Simulation summary

a Mg7VO8(210) slab (space group Fm-3m) was studied in r2SCAN (remark: may be polar), where its γ_surf equals 1.8 J m⁻².